HSE06+D3(BJ) run on trigonal H₂Mg₂O₃ (P3̄m1) finished: formation energy = -2.1 eV per atom
PET-OMAD-S (machine-learned potential) run on rhombohedral ordered AgGa₁.₅Al₁.₅ (R32) finished: formation energy = 0.0 eV per atom